r²SCAN+rVV10//rev-vdW-DF2 run on CH3CH2I adsorbed on Mo(110) precovered with 10.7 F per nm², 1.12 nm² cell (remark: the same calculation in rev-vdW-DF2 missed its lab check on clean surfaces; the layer has a lower arrangement that the search missed) finished: surface binding energy of the adsorbate, Eb (negative if bound) = -1.12 eV, E_ads − E_ads(clean surface), positive if weaker = 0.43 eV
HSE06-D3//r²SCAN+rVV10 run on GaMe3 adsorbed on hydroxylated MgO(111), with 13.1 bridging OH per nm², molecular adsorbate, areal density 1.09 nm⁻² (remark: not checked against measurements) finished: adsorption energy, negative when adsorption is favourable = -1.25 eV
r²SCAN+rVV10//rev-vdW-DF2 run on RhCl(PF3)2 adsorbed on Rh(211) with an Al precoverage of 5.6 nm⁻², A = 1.78 nm² (remark: the same calculation in rev-vdW-DF2 missed its lab check on clean surfaces; an adsorbed state may be short-lived; it may split as it lands; the slab's lower magnetic state isn't used) finished: surface binding energy of the adsorbate, Eb (negative if bound) = -4.27 eV
RPBE//rev-vdW-DF2 run on HF adsorbed on Ru(0001) with an F precoverage of 11.8 nm⁻², A = 1.02 nm² (remark: the same calculation in rev-vdW-DF2 missed its lab check on clean surfaces; an adsorbed state may be short-lived) finished: surface binding energy of the adsorbate, Eb (negative if bound) = -0.17 eV